Computed values

Ni3GaN (space group Pm-3m), (100) surface by r2SCAN (remark: on the NiGa side of (100), C nearest to Ni, O to Ga) -> kinetic barrier to dissociative adsorption of CO2 gas with the r2SCAN meta-GGA 0.40 eV
Li2Pd4GeSi (space group P21/m), (001) surface by r2SCAN (remark: on (001), C next to Pd, O to Ge and Li) -> kinetic barrier to dissociative adsorption of CO2 gas with the r2SCAN meta-GGA 1.08 eV, kinetic barrier to dissociation of surface-bound CO2 with the r2SCAN meta-GGA 1.60 eV, ETS for CO2 dissociation in r2SCAN 1.08 eV